Compound, Symmetry, Case, Functional, Remark, Result
Fe2Sr3O5, Immm, at 2 GPa, SevenNet-l3i5 (machine-learned potential), -, frequency of the lowest Γ-point optical mode (negative values denote imaginary frequencies) 65.46 1/cm
V6Mo, R-3, -, hybrid DFT (HSE06), -, E_form -0.05 eV atom⁻¹
NiGe, P63/mmc, -, BEEF-vdW, without LO-TO splitting, highest Γ-point phonon frequency 293 1/cm
SnInNi2, Cmcm, -, hybrid DFT (HSE06), -, calculated Eg 0.00 eV
TiHf2Te6, C2/m, -, r²SCAN+rVV10, without LO-TO splitting, highest Γ-point phonon frequency 237 1/cm
Y2BaO3, C2/m, -, optPBE-vdW, -, average DOS within approximately ±0.4 eV of the Fermi level 0.380 states/eV per atom
YSi2TaO8, I-4m2, -, evGW0@PBEsol, -, calculated minimum direct band gap 6.026 eV
GaAlW2S8, Cm, -, DFT-PBEsol, -, E_form -0.63 eV atom⁻¹